First-principles data

BEEF-vdW on rev-vdW-DF2 geometries predicts that an ordered monolayer of the phosphonic acid C11H26NO3P (R-PO(OH)2 → RPO3H* + ½ H2, R = 11-aminoundecyl) on Ni(111) (clean surface) (3.85 molecules/nm², 1 per cell) (remark: this kind of calculation missed its lab check; such changes were mostly too negative) has a WF shift vs. uncoated substrate of -1.58 eV.
BEEF-vdW on rev-vdW-DF2 geometries predicts that an ordered monolayer of the alkyne C6H10 (R-C≡CH → RCC* + ½ H2, R = butyl) on Al(111) (clean surface) (4.15 molecules/nm², 2 per cell) (remark: this kind of calculation missed its lab check; such changes were mostly too negative; a thicker slab binds a little more weakly) has a WF shift vs. uncoated substrate of -1.07 eV.